Calculations on Zr₂Pd₂Au in Cmcm with DFT-r2SCAN yield a formation enthalpy of -0.72 eV/atom. With EAM (force field), we obtain for a CoNi₃Cu₄(112̄0) slab in R3m (4.9 Å thick film) a surface energy of 1.89 J/m². With DFT-HSE06, we obtain for a neutral Sn-on-Au antisite in AuSnSb in F-43m (24-atom cell, from the pure elements) (remark: doubtful: it includes the strain energy of another functional's geometry) a defect formation enthalpy ΔH_f of 0.96 eV. Calculations on Sn_Ti in MgScTiS₄ in Imma (substituted fraction x = 1/4) with DFT-PBEsol yield a DOS near E_F (about ±0.4 eV) of 0.393 states/eV per atom, a spin polarization near the Fermi level of 44.99 %, a net μ_spin per cell of 2.068 μB and a maximum local spin moment of 0.682 μB. Calculations on a sheet of MgSn₄ZnO₆ with r²SCAN+D3(BJ) (remark: doubtful) yield an electron affinity of 2.59 eV. Calculations on GaSi₃C₃N in Pm with DFT-r2SCAN yield a formation enthalpy of -0.45 eV/atom. With MS1, we obtain for Sb_S (site 1 of 3) in orpiment (arsenic trisulfide) (substituted fraction x = 1/24) (remark: doubtful: it includes the strain energy of another functional's geometry) a substitutional energy of 1.38 eV. Calculations on an IrCo₃Ni₂(112̄0) slab in P3m1 (6.4 Å thick film) with DFT (LDA) yield a workfunction of 4.60 eV. Calculations on an YScSe₂(112̄0) slab in R3m (3.8 Å thick film) with r²SCAN+SOC (remark: doubtful: it includes the strain energy of another functional's geometry) yield a surface energy of 0.83 J/m². Calculations on a PdSn(101̄0) slab in P6₃/mmc (10.6 Å thick film) with r²SCAN+rVV10 yield a surface energy of 1.22 J/m². With DFT-PBEsol, we obtain for neutral Heᵢ in Al₂TaNbO₈ in Cm (36-site supercell, all Δμ = 0 relative to the elemental phases) a defect formation enthalpy ΔH_f of 0.20 eV. Calculations on CoAl₂TeO₈ in Cmmm with DFT-PBEsol yield a cell volume per atom of 9.5 Å^3/atom.